Computed values

| Formula | Space group | System | Functional | Lowest optical phonon at the zone centre (negative if imaginary) [cm⁻¹] |
|---|---|---|---|---|
| Ti2As | P4/nmm | on the lattice of Sc2As | r²SCAN | -105.7 |